Simulation summary

optB88-vdW//rev-vdW-DF2 predicts that the reaction Ru(acac)2(CO)2* + H* → Ru(acac)(CO)2* + Hacac* on Ru(0001) precovered with 7.5 H per nm² (1.59 nm² cell, Hacac: acetylacetone (enol), acac: acetylacetonate) (remark: the same calculation in rev-vdW-DF2 missed its lab check on clean surfaces' barriers; only an estimate, as no saddle converged; the clean surface's cell may differ in width; the clean surface's value is doubtful) has a change in transition-state energy from the clean surface, with both energies relative to the gas of 0.75 eV.